[r2SCAN+rVV10] HF on clean Ta-terminated θ-TaN(0001), coverage 1.12 per nm², reacted: split into F (on Ta) and H (on Ta), 1 F-H bond opened (remark: the surface is metastable, as it has a lower form): adsorbate Bader charge (all original atoms) = -1.43 e, ΔWF on adsorption = -0.17 eV